We ran DFT (LDA) on tetragonal ordered ZnSe₀.₅S₀.₅ (P4̄m2) (3:3 superlattice) and found that its electron band mass is 0.11 m_0.
We ran DFT (r2SCAN) on rhombohedral CaAsH (R3m) and found that its electron band mass is 0.36 m_0.
We ran HISS+SOC on Ba2Sr2AgAuO4F2 (C2/m) (4 + 4 superlattice) and found that its electron band mass is 1.21 m_0.
When monoclinic HfRbCsF₄Br₂ (P2/m) (2:2 superlattice) is calculated with DFT (r2SCAN), the electron band mass is 2.58 m_0.